Computed values

## vacuum-separated HfO₂ (1̄11) slab containing 6 cation layers and constructed from the monoclinic structure (space group P21/c), with 2 H2O taken up on each face, doped with 1 Ti for Hf per 44 Å² cell, dopants in the outermost cation layer
LDA on r2SCAN+rVV10 geometries results
remark: the same calculation in r2SCAN+rVV10 missed its lab check
E_seg (vs. middle of the film, negative = favorable): -0.128 eV per Ti

## substrate-free ZrO₂ film with a thickness of 6 cation layers, cut parallel to the (010) plane of the polar Pca21 crystal, polar axis c, 2×1 cell, bare, doped with 1 Ti for Zr per 54 Å² cell, dopants in the second cation layer
LDA on r2SCAN+rVV10 geometries results
remark: the same calculation in r2SCAN+rVV10 missed its lab check
E_seg (vs. middle of the film, negative = favorable): -0.418 eV per Ti

## vacuum-separated Hf₀.₅Zr₀.₅O₂ (1̄11) slab containing 6 cation layers and constructed from the monoclinic structure (space group P21/c), Hf and Zr in alternate planes, with 2 H2O taken up on each face, doped with 1 Ti for Hf per 44 Å² cell, dopants in the outermost cation layer at the face with the higher vacuum level before doping
r2SCAN+rVV10 results
remark: this method missed its lab check
E_seg (vs. middle of the film, negative = favorable): -0.181 eV per Ti